Calculated properties

compound; method; Ni spin moment [Bohr magnetons]; expt.
double perovskite barium nickel tungstate; r2SCAN+rVV10; 1.67; ordered moment = 2.3 μB (perovskite, for Ni, neutron diffraction)
cubic nickel(II) oxide; r2SCANh; 1.65; ordered moment = 2 μB (rock salt, for Ni)